| Crystal | Symmetry | System | Theory | Remark | Result | experimental value |
|---|---|---|---|---|---|---|
| ZnPdY(10-10) | P-62m, hexagonal | 12.5 Å film | WC | - | calculated band-gap energy 0.0 eV | - |
| tellurium | Pm-3m, cubic | I_Te, 1 in 64 | DFT-r2SCAN | - | unit cell dimension a 3.196 Å; average of the 6 shortest interatomic distances from the doping site 3.363 Å; lattice volume change on a per-atom basis 0.558 % | - |
| Pd4Sc5Si6 | C2/m, monoclinic | Mg_Sc (12-fold site), 1 in 10 | DFT-r2SCAN | - | unit cell dimension a 13.78 Å; lattice constant b 9.449 Å; lattice constant c 3.990 Å; average of the 12 shortest interatomic distances from the doping site 2.904 Å; lattice volume change on a per-atom basis -0.136 % | - |
| In4Eu | - | (110) film, about 9 Å thick, with Sn for the outermost In | DFT-HSE06 | - | work function Φ 3.8 eV | - |
| CoSBr | C2/m, monoclinic | sheet, 2 layers | DFT-HSE06 | - | calculated band-gap energy 2.2 eV | - |
| SnGe2(110) | Imma, orthorhombic | 4.0 Å film, hydrogen-capped | DFT-r2SCAN | - | electron affinity χ 2.6 eV | - |
| ordered In0.25Al0.75As0.125Sb0.875 | P3m1, trigonal | V_Sb (q = 0) (site 5 of 7), 48-atom cell | rMS-RPBEl | doubtful | net spin magnetization integrated over the cell 1.001 μB; largest atomic spin magnetic moment 0.071 μB | - |
| ordered YSc2.5Ga0.5N4 | C222, orthorhombic | N_i (q = 0), 32-atom cell | r2SCAN+D3(BJ) | - | net spin magnetization integrated over the cell 1 μB | - |
| Hf2ZrSnO8 | P-42m | - | DFT-HSE06 | - | calculated band-gap energy 5.7 eV | - |
| pyroxene CoSrGe2O6(001) | - | 7.9 Å film | DFT-PBEsol | - | E_surf 0.8 J m-2 | - |
| GaZn3Y3La | R3m, rhombohedral | - | DFT-PBEsol | - | DOS near EF (about ±0.4 eV) 0.851 states/eV per atom; polycrystalline shear modulus in the Voigt-Reuss-Hill approximation 32.03 GPa; VRH Young's modulus 82.14 GPa; highest Γ-point phonon frequency of the simulation cell 156.0 1/cm; formation energy referenced to the R-3m phases of La4Zn3Ga and Y4Zn3Ga 18.41 meV per atom; Poisson's ratio (Voigt–Reuss–Hill average) 0.282 | - |
| ordered Hg0.2Zn0.3Cd0.5S0.4Se0.6 | Cm, monoclinic | - | DFT-PBEsol | doubtful: the gap is so narrow that the bands may be inverted | electron effective mass m* 0.04 mₑ | - |
| magnesium selenide | R3m, rhombohedral | P_Se (site 3 of 3), 1 in 12 | DFT-HSE06 | - | calculated widest DOS gap near the Fermi level EF 2.525 eV; calculated HOMO-LUMO gap 0.000 eV; net spin magnetization integrated over the cell 1 μB; largest atomic spin magnetic moment 0.324 μB | undoped MgSe (zincblende, F-43m): band gap 4.0 eV |
| Ca2MgSbBi(010) | Cmc21, orthorhombic | 8.7 Å film | TASK | - | ionisation energy 3.1 eV | - |
| ordered CdSn2Se0.5S2.5 | Amm2, orthorhombic | - | SevenNet-l3i5 (machine-learned potential) | doubtful: it includes the strain energy of another functional's geometry | formation energy referenced to the I4/mmm phases of CdSn2S3 and CdSn2Se3 2.485 meV per atom | - |
| Cd2BaRb2S4 | C2/m, monoclinic | - | PET-MAD-S 1.6 (machine-learned potential) | - | V/N 31 Å³/atom | - |
| La6P5S | C2/m | neutral P vacancy (site 3 of 3), 36-atom cell, from the pure elements | DFT-PBEsol | doubtful | E_form 3.3 eV | - |
| TlHClBr(010) | Cm, monoclinic | 10.0 Å film | DFT-r2SCAN | - | electron affinity χ 2.3 eV | - |
| Sb6STe8 | Cm, monoclinic | sheet, 2 layers | r2SCAN+D3(BJ) | - | energy of cleavage 0.3 J m-2 | - |
| Ti9MnGe7 | P1 | middle pair | DFT-HSE06 | - | DOS near EF (about ±0.4 eV) 0.439 states/eV per atom; spin polarisation of the electronic states near the Fermi level 2.33 %; net spin magnetization integrated over the cell 4.409 μB; largest atomic spin magnetic moment 3.961 μB | - |
| ScInZnSe3 | P21/m | (010) surface, 3.9 Å film | DFT-r2SCAN | - | ionisation energy 5.9 eV | - |
| SnGa3Au4Ba2 | P-4m2, tetragonal | V_Ba (q = 0), 30-atom cell | DFT-r2SCAN | - | DOS near EF (about ±0.4 eV) 0.433 states/eV per atom | - |
| PdTi5 | P4/mmm, tetragonal | - | PET-OMat-S (machine-learned potential) | - | softest optical mode frequency at q = 0 (negative if unstable) 85.20 1/cm | - |
| ZnNiBe6(11-20) | R-3m, rhombohedral | 5.5 Å film | DFT-PBEsol | - | E_surf 1.9 J m-2 | - |